Calculated properties

compound & case & method & remark & vertical level above valence band of monolayer WSe2 (charge +1 to +2) [eV] & relaxation energy after the vertical transition (charge +1 to +2) [eV] & mass-weighted displacement ΔQ between the charge states (+2/+1) [amu^½ Å] \\
\hline
O vacancy near the interface of amorphous HfO2 on monolayer WSe2 & within a-HfO2, 3.5 Å beyond interface 2, first shell of 4 Hf & HSE06+D3(BJ) & one site in one model; one charge is only metastable; not converged with the cell's size; a lower structure may be missing; this method missed its lab check; includes rebonding & 0.40 & 2.00 & 11.5 \\